DFT results

| Crystal | Space group | System | Theory | Remark | Result | experimental value |
|---|---|---|---|---|---|---|
| CaBe2Ge2 | Cmme | In substituting for Ge (5-fold site), 1 in 12 | PBE+D3(BJ) | - | mean density of states in a window of roughly ±0.4 eV centred on EF 0.181 states/eV per atom | - |
| In3GaSe4 | Cm | sheet, 2 layers | LDA | doubtful | ionization potential 5.7 eV | - |
| ordered In0.25Al0.75As0.25Sb0.75 | R3m | - | vdW-DF2 | - | computed highest occupied to lowest unoccupied eigenvalue gap 0.000 eV | - |
| Sn2GeSe6 | C2/m | - | HSE06+D3(BJ) | doubtful: the step to a band edge, which was taken from another method's bands, may not hold here | computed band gap 0.6 eV | - |
| Hf3C2N | Immm | - | PBE | - | mean density of states in a window of roughly ±0.2 eV centred on EF 0.176 states/eV per atom | - |
| (11-20) Ge3SSeTe surface | P3m1 | 9.9 Å film | LDA | - | electron affinity (EA) 4.3 eV | - |
| B2 TiZn | Pm-3m | neutral Zn-on-Ti antisite, 32-atom cell | PBEsol | - | computed highest occupied to lowest unoccupied eigenvalue gap 0.000 eV | - |
| (010) ordered Zr0.5Ti0.5Si surface | Pmc21 | 15.5 Å film | PBE | - | mean density of states in a window of roughly ±0.2 eV centred on EF 0.637 states/eV per atom | - |
| boron nitride | P-6m2 | sheet, 2 layers | r²SCAN | doubtful | electron affinity (EA) 1.1 eV | BN (cubic, F-43m): electron affinity -0.3 eV |
| NaAgClBr | R3m | neutral Na antisite on the Ag site (Na(Ag)), 28-atom cell | PBEsol | - | mean outward displacement of first-shell atoms from the defect site 0.045 Å; maximum host-atom displacement 0.060 Å | - |
| Th4AsP3Te4 | I-42m | - | r²SCAN | doubtful: the cell and its end members may not have kept one structure | energy of mixing ΔE_mix (reference states: ThAsTe and ThPTe, both in space group P4/nmm) 2.228 meV per atom | - |
| Ta3NbO10 | Amm2 | neutral O vacancy (site 4 of 6), 28-atom cell, from the pure elements | MACE-MPA-0+D3(BJ) (machine-learned potential) | - | energy of formation 4.6 eV | - |
| MnP2GeSe6 | - | neutral missing Se atom (V(Se)) in a sheet, 30-atom cell | PBEsol | doubtful | electron affinity (EA) 4.6 eV | - |
| (11-20) digallium trisulfide surface | R-3 | 12.4 Å film | HSE06@PBE | doubtful: the cells may differ in a second way, such as a distortion that only some of them made, so their differences needn't come from the stated change | computed band gap 2.6 eV | bulk Ga2S3 (Cc): band gap 3.2 eV |
| HfTaSe4 | P2/m | sheet, 2 layers | LDA | doubtful: the k-mesh, or the interpolation on it, may be too coarse | mean density of states in a window of roughly ±0.2 eV centred on EF 0.387 states/eV per atom | - |
| (100) TiAl2 surface | Cmmm | 7.8 Å film | PBEsol | - | surface energy 1.9 J m⁻² | - |